Calculated properties

crystal & space group & functional & result \\
\hline
Al2CoRu & P4/mmm & DFT-r2SCAN & bare plasma frequency ω_pl 4.55 eV; Fermi-surface rms average of v_F 5.13 ×10⁵ m/s; interconnect figure of merit ρλ 13.3 ×10⁻¹⁶ Ω m²; minimum unscreened plasma frequency 4.32 eV; maximum plasma energy ħω_p 4.99 eV; resistivity × MFP along the best axis 11.1 ×10⁻¹⁶ Ω m² \\
As3Na3Pd & C2/m & DFT-r2SCAN & bare plasma frequency ω_pl 2.88 eV; Fermi-surface rms average of v_F 4.70 ×10⁵ m/s; interconnect figure of merit ρλ 28.8 ×10⁻¹⁶ Ω m²; minimum unscreened plasma frequency 2.17 eV; maximum plasma energy ħω_p 3.70 eV; resistivity × MFP along the best axis 18.5 ×10⁻¹⁶ Ω m² \\
LiPd2Tl & I4/mmm & DFT-r2SCAN & lithium electric field gradient (V_zz) -0.11 ×10²¹ V/m²; EFG asymmetry (Li) 0.00; size of the Li NMR quadrupolar coupling C_Q 0.103 MHz; highest Li NQR frequency 0.051 MHz; palladium electric field gradient (V_zz) 6.41 ×10²¹ V/m²; EFG asymmetry (Pd) 0.00 \\
Cl8KMnSn2 & P-1 & r²SCAN+U+rVV10 & spontaneous magnetization 0.15 T \\